[r2SCAN with HSE06 band edges] normal spinel magnesium aluminum oxide, boron in an interstitial position (B_i), chemical potentials referenced to the elemental phases (remark: a lower state may be missing; an unsure finite-size correction; not checked against measurements): defect formation enthalpy with the Fermi energy at midgap = 3.71 eV, ground-state defect charge for EF − EV = Eg/2 = 3 e